First-principles data

## tetragonal Hf3TiO8 (hafnium titanium oxide) (space group I-42m)
DFT (PBEsol) results
direction-averaged optical dielectric constant: 5.468
mean long-wavelength refractive index: 2.338
linear birefringence (e-ray index minus o-ray index): -0.133